## amorphous Si3N4 film surface with NH2 and NH site densities of 4.3 and 4.3 nm⁻², respectively, reaction NH2* + MeSO3H → O3SMe* + NH3 (MeSO3H = methanesulfonic acid), 1.16 nm² cell, gas at 10 Pa
transition-state theory on ωB97M-V//r²SCAN+rVV10 results
remark: r2SCAN+rVV10 missed its lab check on sticking probabilities; its edge-sharing tetrahedra may be unusually reactive; one patch of a glass that a learned potential made; the slab has a lower form
Arrhenius activation energy of the surface reaction starting from the adsorbed state at 250 °C: 0.47 eV
log10 of the first-order rate constant for reaction of the adsorbed species, in s⁻¹, at 250 °C: 7.7
base-10 logarithm of the reverse rate coefficient in s⁻¹ at 250 °C: 3.1
log10 of the reactive uptake coefficient at 250 °C: -0.5

## bare tetragonal W2N(001), of the β-Mo2N type, reaction RuO4 → RuO3* + O*, 1.46 nm² cell, gas at 10 Pa
transition-state theory on r²SCAN+rVV10 results
remark: this method missed its lab check on sticking probabilities; a higher saddle may lie on the way; other bonds change too; the saddle may be that of another motion; the slab has a lower form
Arrhenius activation energy of the surface reaction starting from the adsorbed state at 250 °C: 1.04 eV
log10 of the pre-exponential factor for the reaction from the adsorbed state in s⁻¹ at 250 °C: 13.7
log10 of the first-order rate constant for reaction of the adsorbed species, in s⁻¹, at 250 °C: 3.6
log10 of the site-normalized forward reaction rate in s⁻¹ at 250 °C, treating the reaction as irreversible: 3.5

## methylated amorphous SiO2 with 2.8 × 10¹⁴ Si-CH3/cm² and 1.4 × 10¹⁴ OH/cm² (SiOCH model), reaction [C4H9O3P]H* + RuO4 → [C4H9O3P]ORuO2(OH)* at a full inhibitor layer of butylphosphonic acid (bound by BuPO3H2 + OH* → PC4H10O3* + H2O; 0.7 per nm²), 1.45 nm² cell, gas at 10 Pa
transition-state theory on r²SCAN+rVV10 results
remark: not checked against measurements; one patch of a glass that a learned potential made; the slab may have a lower form; with estimated vibrations
Arrhenius activation energy of the surface reaction starting from the adsorbed state at 250 °C: 0.90 eV
log10 of the pre-exponential factor for the reaction from the adsorbed state in s⁻¹ at 250 °C: 12.4
log10 of the first-order rate constant for reaction of the adsorbed species, in s⁻¹, at 250 °C: 3.7
base-10 logarithm of the reverse rate coefficient in s⁻¹ at 250 °C: -5.1
log10 of the reactive uptake coefficient at 250 °C: -8.7

## clean (110) facet of W, reaction thiophene → C4H4S* (with its ring open), 1.13 nm² cell, gas at 10 Pa
transition-state theory on r²SCAN+rVV10 results
remark: this method missed its lab check on sticking probabilities; the saddle may be that of another motion
Arrhenius activation energy of the surface reaction starting from the adsorbed state at 250 °C: 0.07 eV
log10 of the pre-exponential factor for the reaction from the adsorbed state in s⁻¹ at 250 °C: 12.7
log10 of the first-order rate constant for reaction of the adsorbed species, in s⁻¹, at 250 °C: 12.0
base-10 logarithm of the reverse rate coefficient in s⁻¹ at 250 °C: -3.8
log10 of the reactive uptake coefficient at 250 °C: 0.0

## non-crystalline Al2O3 with 7.2 surface OH groups per square nanometer, reaction [C8H17S]* + MoO2Cl2 → Cl* + [C8H17S]MoO2Cl at a full inhibitor layer of 1-octanethiol (bound by OctSH + OH* → C8H17S* + H2O; 4.5 per nm²), 1.11 nm² cell, gas at 10 Pa
transition-state theory on rev-vdW-DF2//r²SCAN+rVV10 results
remark: not checked against measurements; from a constrained structure, not a true saddle; one patch of a glass that a learned potential made; the slab has a lower form; the top may be a constrained point on the way into the layer; with estimated vibrations
Arrhenius activation energy of the surface reaction starting from the adsorbed state at 400 °C: 0.38 eV
log10 of the first-order rate constant for reaction of the adsorbed species, in s⁻¹, at 400 °C: 9.3
base-10 logarithm of the reverse rate coefficient in s⁻¹ at 400 °C: 7.1
log10 of the reactive uptake coefficient at 400 °C: -5.8

## clean (110) facet of Mo, reaction Mo(NMe2)4 → Mo(NMe2)3* + NMe2* (Mo(NMe2)4 = tetrakis(dimethylamido)molybdenum) at a full inhibitor layer of bis(dimethylamino)dimethylsilane (bound by SiMe2(NMe2)2 → SiC6H17N2* + ½ H2; 2.0 per nm²), less one molecule per cell,, 1.54 nm² cell, gas at 10 Pa
transition-state theory on r²SCAN+rVV10 results
remark: not checked against measurements; from a constrained structure, not a true saddle; the inhibitors move aside, over an unknown barrier; with estimated vibrations
Arrhenius activation energy of the surface reaction starting from the adsorbed state at 250 °C: 0.33 eV
log10 of the pre-exponential factor for the reaction from the adsorbed state in s⁻¹ at 250 °C: 13.1
log10 of the first-order rate constant for reaction of the adsorbed species, in s⁻¹, at 250 °C: 9.9
base-10 logarithm of the reverse rate coefficient in s⁻¹ at 250 °C: 6.8
log10 of the site-normalized forward reaction rate in s⁻¹ at 250 °C, treating the reaction as irreversible: 4.1

## hydroxylated ZrO2(-111) in the monoclinic phase, with 4.5 bridging OH/nm², reaction O-H* + MoOCl4 → O-MoOCl3* + HCl, 1.33 nm² cell, gas at 10 Pa
transition-state theory on optB88-vdW//r²SCAN+rVV10 results
remark: r2SCAN+rVV10 missed its lab check on sticking probabilities; a lower path may exist; includes a rearrangement of the surface
Arrhenius activation energy of the surface reaction starting from the adsorbed state at 250 °C: 0.35 eV
log10 of the first-order rate constant for reaction of the adsorbed species, in s⁻¹, at 250 °C: 9.5

## clean (111) facet of Cu, reaction Ru(tmm)(CO)3 → Ru(CO)3* + tmm* (Ru(tmm)(CO)3 = tricarbonyl(trimethylenemethane)ruthenium) at a full inhibitor layer of aniline (bound by aniline → C6H6N* + ½ H2; 5.4 per nm²), less one molecule per cell,, 1.48 nm² cell, gas at 10 Pa
transition-state theory on r²SCAN+rVV10 results
remark: not checked against measurements; the top may be a constrained point on the way into the layer; with estimated vibrations
Arrhenius activation energy of the surface reaction starting from the adsorbed state at 250 °C: 2.50 eV
log10 of the pre-exponential factor for the reaction from the adsorbed state in s⁻¹ at 250 °C: 13.3
log10 of the first-order rate constant for reaction of the adsorbed species, in s⁻¹, at 250 °C: -10.9
base-10 logarithm of the reverse rate coefficient in s⁻¹ at 250 °C: 4.9
log10 of the site-normalized forward reaction rate in s⁻¹ at 250 °C, treating the reaction as irreversible: -20.8

## clean (0001) facet of Ru, reaction Ru(tmm)(CO)3 → Ru(tmm)(CO)2* + CO* (Ru(tmm)(CO)3 = tricarbonyl(trimethylenemethane)ruthenium) at a full inhibitor layer of butylamine (bound by BuNH2 → C4H10N* + ½ H2; 2.5 per nm²), less one molecule per cell,, 1.57 nm² cell, gas at 10 Pa
transition-state theory on rev-vdW-DF2//r²SCAN+rVV10 results
remark: not checked against measurements; with estimated vibrations
Arrhenius activation energy of the surface reaction starting from the adsorbed state at 250 °C: 0.17 eV
log10 of the first-order rate constant for reaction of the adsorbed species, in s⁻¹, at 250 °C: 11.5
base-10 logarithm of the reverse rate coefficient in s⁻¹ at 250 °C: 9.8
log10 of the site-normalized forward reaction rate in s⁻¹ at 250 °C, treating the reaction as irreversible: 4.2

## non-crystalline HfO2 with 6.7 surface OH groups per square nanometer, reaction Ru(tmm)(CO)3 → Ru(tmm)(CO)2* + CO (Ru(tmm)(CO)3 = tricarbonyl(trimethylenemethane)ruthenium) at a full inhibitor layer of (dimethylamino)trimethylsilane (bound by SiMe3(NMe2) + H* → SiC3H9* + C2H7N; 2.5 per nm²), 1.19 nm² cell, gas at 10 Pa
transition-state theory on ωB97M-V//r²SCAN+rVV10 results
remark: not checked against measurements; a higher saddle may lie on the way; an unconfirmed saddle; one patch of a glass that a learned potential made; with estimated vibrations
Arrhenius activation energy of the surface reaction starting from the adsorbed state at 250 °C: 2.94 eV
log10 of the first-order rate constant for reaction of the adsorbed species, in s⁻¹, at 250 °C: -15.1
base-10 logarithm of the reverse rate coefficient in s⁻¹ at 250 °C: 4.1
log10 of the reactive uptake coefficient at 250 °C: -25.9

## Cu2O(100) with bridging OH at an areal density of 5.6/nm², standing in for copper's native oxide, reaction C4H12NOSi* + H2O → C4H13NOSi + OH* at a full inhibitor layer of bis(dimethylamino)dimethylsilane (bound by SiMe2(NMe2)2 + H* → SiC4H12N* + C2H7N; 1.4 per nm²), 1.43 nm² cell, gas at 10 Pa
transition-state theory on optB88-vdW//r²SCAN+rVV10 results
remark: r2SCAN+rVV10 missed its lab check on layers' densities and losses; the saddle may be that of another motion
Arrhenius activation energy of the surface reaction starting from the adsorbed state at 250 °C: 1.41 eV
log10 of the first-order rate constant for reaction of the adsorbed species, in s⁻¹, at 250 °C: -0.2
base-10 logarithm of the reverse rate coefficient in s⁻¹ at 250 °C: 12.4
log10 of the reactive uptake coefficient at 250 °C: -11.7

## bare TiN(100), reaction Ru(EtCp)2 → C14H17Ru* + H* (by C-H scission, on the surface's metal atoms; Ru(EtCp)2 = bis(ethylcyclopentadienyl)ruthenium) at a full inhibitor layer of hexafluoroacetylacetone (enol) (bound by Hhfac → C5HO2F6* + ½ H2; 2.8 per nm²), 1.78 nm² cell, gas at 10 Pa
transition-state theory on optB88-vdW//r²SCAN+rVV10 results
remark: not checked against measurements; from a constrained structure, not a true saddle; its electronic state is in doubt; with estimated vibrations
Arrhenius activation energy of the surface reaction starting from the adsorbed state at 250 °C: 3.36 eV
log10 of the first-order rate constant for reaction of the adsorbed species, in s⁻¹, at 250 °C: -18.9
log10 of the reactive uptake coefficient at 250 °C: -30.0

## Si(100)-(2×1), with one H on each dimer atom, reaction Si-H* + HfCp2Cl2 → Si-Cl* + HfH(C5H5)2Cl (HfCp2Cl2 = dichlorobis(cyclopentadienyl)hafnium), 1.18 nm² cell, gas at 10 Pa
transition-state theory on ωB97M-V//r²SCAN+rVV10 results
remark: r2SCAN+rVV10 missed its lab check on sticking probabilities
Arrhenius activation energy of the surface reaction starting from the adsorbed state at 250 °C: 1.40 eV
log10 of the first-order rate constant for reaction of the adsorbed species, in s⁻¹, at 250 °C: -1.3
base-10 logarithm of the reverse rate coefficient in s⁻¹ at 250 °C: 6.6
log10 of the reactive uptake coefficient at 250 °C: -12.8